Computed values

Q: What does transition-state theory on rev-vdW-DF2//r2SCAN+rVV10 give for the reaction Hf(NO3)4 → Hf(NO3)3* + NO3* at a full inhibitor layer of aniline (bound by aniline + OH* → C6H6N* + H2O; 4.2 per nm²), less one molecule per cell, on amorphous HfO2 with 6.7 OH per nm² (1.19 nm² cell, gas at 10 Pa) (remark: not checked against measurements; from a constrained structure, not a true saddle; one patch of a glass that a learned potential made; the product can fall back, so it assumes a further step that takes 1 s; with estimated vibrations)?
A: The log10 of the net turnover frequency in s⁻¹ at 150 °C, neglecting competing reactions is -15.6, the log10 of the net turnover frequency in s⁻¹ at 250 °C, neglecting competing reactions is -15.7 and the log10 of the net turnover frequency in s⁻¹ at 350 °C, neglecting competing reactions is -15.7.